Simulation summary

With DFT-r2SCAN, we obtain for LiIrGa2 in Fm-3m (remark: doubtful: it includes the strain energy of another functional's geometry) a formation enthalpy of -0.56 eV per atom.

Calculations on CoAs in Pnma with DFT-PBE yield a formation enthalpy of -0.29 eV per atom. When it is measured, the formation enthalpy is -13.6 kcal/mol (CoP type, 298 K).